MACE-MPA-0 (machine-learned potential) gives Ti4Ga5Sn (space group P4/m) a lowest optical phonon frequency at Γ (imaginary shown as negative) of 100.7 cm⁻¹. rVV10 gives monoclinic WMo2S4Te2 (space group Cm) a lowest optical phonon frequency at Γ (imaginary shown as negative) of 84.41 cm⁻¹. PBEsol gives rhombohedral Sn4Bi2P (space group R-3m) a lowest optical phonon frequency at Γ (imaginary shown as negative) of 44.91 cm⁻¹. PBEsol predicts that Cu2HgSiSeTe3 (space group Cm) has a lowest optical phonon frequency at Γ (imaginary shown as negative) of 32.66 cm⁻¹. PBEsol predicts that tetragonal SrCuGaSi2 (space group I-4m2) has a lowest optical phonon frequency at Γ (imaginary shown as negative) of -47.54 cm⁻¹. PBEsol predicts that monoclinic NbWMo2C2 (space group P2_1) has a lowest optical phonon frequency at Γ (imaginary shown as negative) of 123.0 cm⁻¹. PBEsol gives tetragonal Hf3RuPd2 (space group P4/mmm) a lowest optical phonon frequency at Γ (imaginary shown as negative) of 58.61 cm⁻¹. rVV10 gives triclinic ZrSe2Br2 (space group P-1) a lowest optical phonon frequency at Γ (imaginary shown as negative) of 57.29 cm⁻¹.